low-density amorphous InGaZnO₄ (5.24 g/cm³), O atom (bonded to 1 In and 2 Ga; 3.10 Å from the defect) at interstitial H (charge -1; as H on metal; nearest metals In at 1.7 Å, Ga at 3.1 Å, Ga at 3.5 Å, Zn at 3.7 Å and Ga at 3.7 Å) | HSE06 on r2SCAN geometries (remark: such values missed their lab check; a learned potential made the glass; usually not the lowest form at this charge) | quadrupole coupling C_Q of ¹⁷O 6.78 MHz